Task: estimate the SevenNet-0 (machine-learned potential) result for Sn3Pb3O8 (tin lead oxide) (No. 6) (remark: doubtful: it relaxed to a cell whose proportions differ from the given one's by over 8%).
Answer: Voigt–Reuss–Hill shear modulus 19.97 GPa, VRH Young's modulus 52.25 GPa, highest Gamma-point phonon wavenumber of the calculated cell 485.4 cm^-1, enthalpy of mixing ΔH_mix from the Pbam end members Pb3O4 and Sn3O4 120.8 meV per atom, Poisson's ratio (Voigt–Reuss–Hill average) 0.308 and longitudinal sound speed in the polycrystalline material 3.098 km/s

Task: estimate the r2SCAN+rVV10 result for a neutral Sn vacancy defect (Vac_Sn) (3-fold site) in Y-Ni-In-Sn compound Y4Ni2InSn4 (No. 2) (33 atoms per supercell, pure elements as reference).
Answer: formation energy E_f 3.18 eV

Task: estimate the HSE06 hybrid DFT result for Ca5S4Se(110) surface (No. 12) (7.6 Å thick).
Answer: calculated bandgap 2.99 eV

Q: What does MS1 give for a (11-20)-oriented surface of Mn-Fe compound MnFe (No. 166) (6.1 Å thick) (remark: doubtful: the cells may be in different spin or electronic states, so their differences needn't come from the stated change)?
A: The magnetic moment per atom is 1.34 Bohr magnetons per atom.

Q: What does MS-PBEl give for a (11-20)-oriented surface of KIrS2 (potassium iridium sulfide) (No. 164) (14.7 Å thick) (remark: doubtful: it includes the strain energy of another functional's geometry)?
A: The surface formation energy is 0.75 J m-2.

Task: estimate the HSE06 hybrid DFT result for MnAl (Pm-3m) (remark: doubtful).
Answer: M_tot per cell 56.54 μ_B

Task: estimate the MACE-MPA-0 (machine-learned potential) result for neutral As on the Sb site (As_Sb) in Zr3Ni4Sb2As2 (No. 42) (33 atoms per supercell, pure elements as reference).
Answer: formation energy E_f -0.22 eV

Q: What does optPBE-vdW give for neutral interstitial S (S_i) in CdSb6S8I4 (No. 2) (38 atoms per supercell, pure elements as reference) (remark: doubtful: it includes the strain energy of another functional's geometry)?
A: The formation energy E_f is 0.87 eV.

Q: What does HSE06 hybrid DFT give for YSc3As4 (yttrium scandium arsenide) (No. 65)?
A: The calculated bandgap is 0.00 eV.

Q: What does DFT (PBEsol) give for Sr2MoAlO6 (strontium molybdenum aluminum oxide) (No. 225)?
A: The electronic DOS in a window of about ±0.4 eV centered on the Fermi energy is 0.364 states/eV per atom, the near-EF spin polarization is 47.03 % and the maximum spin magnetic moment on a single atom is 0.525 μ_B.

Task: estimate the r2SCAN+D3(BJ) result for Ti substituting for Y (Ti_Y) (site 2 of 2) in CaY2ZrO6 (calcium yttrium zirconium oxide) (No. 146) (1 out of 8).
Answer: M_tot per cell 1 μ_B and maximum spin magnetic moment on a single atom 0.676 μ_B

Task: estimate the DFT-LDA result for CuAu3InSb (copper gold indium antimonide) (No. 160) (remark: doubtful: it includes the strain energy of another functional's geometry).
Answer: ΔEf 0.05 eV per atom